With r²SCAN+rVV10, we obtain for WHfS3Se in P3m1 a heat of formation of -1.16 eV per atom.

With DFT (r2SCAN), we obtain for Sr2FeTaO6 in P4/mmm (-1.6% axial strain in the [100] direction) a c-axis length of 8.141 Å, a density of 6.690 g cm⁻³, an average nearest-neighbour interatomic distance of 2.097 Å, a shortest O–neighbor distance in the first coordination shell of 1.949 Å, a distance from oxygen to the furthest atom in its first coordination sphere of 2.108 Å and a mean strain normal to the load axis of 0.404 %.